DFT results

* Mn2AuS4 (space group Fd-3m): DFT (r2SCAN) net magnetic moment μ 1.0 μ_B/atom
* strontium gadolinium cobalt oxide SrGdCoO4 (space group I4mm): r2SCAN+U shifted to the HSE06 gap index of refraction at 589 nm for light polarized perpendicular to the c-axis 2.30, refractive index at 589 nm for light polarized along c 2.34
* Ti-V compound TiV3 (space group P4/nmm): DFT (r2SCAN) cell volume per atom 15 Å³ per atom
* lutetium cobalt germanide LuCoGe2 (space group Cmcm): DFT (r2SCAN) 450 nm reflectance 41 %, 550 nm reflectance 38 %, 633 nm reflectance 42 %, 650 nm reflectance 43 %
* ZrFeNiSi2 (space group I-4m2): DFT (r2SCAN) dNN(Fe–Si) 2.26 angstrom, dNN(Ni–Si) 2.26 angstrom, dNN(Zr–Si) 2.91 angstrom
* La-Sc-Ag compound La2ScAg2 (space group P4/mbm): DFT (r2SCAN) ε2 at 3 eV excluding the intraband (Drude) term 9.5, ε2 at 5 eV excluding the intraband (Drude) term 3.6
* Ni6GaAl2 (space group P-3m1): DFT (r2SCAN) E_form -0.4 eV/atom
* AlC3N3Cl6 (space group P-1): r2SCAN+rVV10 theoretical minimum vertical gap between the valence and conduction bands 3.06 eV